DFT results

Within r2SCAN+rVV10, ZnInGaTe3S (P1) is found to have a mean Bader charge (Zn) of 0.67 e, a mean Bader charge (In) of 0.94 e, a mean Bader charge (Ga) of 0.85 e, a mean Bader charge (Te) of -0.52 e and a mean Bader charge (S) of -0.91 e. Within DFT (r2SCAN), Y3MgAu3In2 (Amm2) is found to have a mean Bader charge (Y) of 1.72 e, a mean Bader charge (Mg) of 1.48 e, a mean Bader charge (Au) of -2.09 e and a mean Bader charge (In) of -0.18 e.